First-principles data

ordered Mg<sub>0.8</sub>Zn<sub>0.2</sub>O in I4/m, No. 87 by rigid-ion Morse (force field) → bulk modulus 172 GPa
Sc4NiCu3 in P4/mmm by GGA-PBEsol → bulk modulus 103 GPa
WTiSiC<sub>3</sub> in P3m1, No. 156 by MACE-MPA-0 (machine-learned potential) → bulk modulus 180 GPa
CdTiWO<sub>6</sub> in P312, No. 149 by B3LYP → bulk modulus 125 GPa
ordered Mg<sub>0.2</sub>Cd<sub>0.4</sub>Zn<sub>0.4</sub>Se in Imm2, No. 44 by GGA-PBEsol → bulk modulus 56 GPa
MoSnO<sub>4</sub> in P2<sub>1</sub>3, No. 198 by GGA-PBEsol → bulk modulus 20 GPa
TiRhAl in P63/mmc by MACE-MPA-0 (machine-learned potential) → bulk modulus 158 GPa
Lu<sub>2</sub>ScBiO<sub>6</sub> in R3, No. 146 by GGA-PBEsol → bulk modulus 151 GPa
MgZrIrAl in F-43m, No. 216 by GGA-PBEsol → bulk modulus 150 GPa
Ga<sub>4</sub>Al<sub>2</sub>As<sub>3</sub>P<sub>3</sub> in P3m1, No. 156 by PET-OMAD-S (machine-learned potential) → bulk modulus 71 GPa
ZrSn<sub>2</sub>S<sub>4</sub>Se<sub>2</sub> in Cm, No. 8 by PET-OMat-S+D3(BJ) (machine-learned potential) → bulk modulus 31 GPa
ZrVCu in Imma, No. 74 by PET-OMat-S (machine-learned potential) → bulk modulus 116 GPa
ZnScAsSe in R3m by PET-OMat-S (machine-learned potential) → bulk modulus 51 GPa
La<sub>2</sub>NiPtSi<sub>2</sub> in Pc, No. 7 by GGA-PBEsol → bulk modulus 109 GPa
LaYPd<sub>2</sub> in Fm-3m, No. 225 by GGA-PBEsol → bulk modulus 87 GPa
HfTaRh<sub>2</sub> in P-1, No. 2 by HSE → bulk modulus 218 GPa
GeSi<sub>8</sub>C in R3m, No. 160 by GGA-PBEsol → bulk modulus 96 GPa
AuCuCl<sub>6</sub> in R-3, No. 148 by GGA-PBEsol → bulk modulus 26 GPa
Ca<sub>3</sub>STe<sub>2</sub> in P-3m1, No. 164 by PET-OMAD-S (machine-learned potential) → bulk modulus 44 GPa
V3SnN in Pm-3m by HSE12s → bulk modulus 226 GPa
TiMo<sub>2</sub>Mn in F-43m, No. 216 by GGA-PBEsol → bulk modulus 238 GPa
TaW2Ru in C2/m by SevenNet-l3i5 (machine-learned potential) → bulk modulus 275 GPa
TiCu<sub>3</sub> in Pm-3m, No. 221 by GGA-PBEsol → bulk modulus 147 GPa
MgAgZn<sub>2</sub> in I4/mmm, No. 139 by HSE → bulk modulus 66 GPa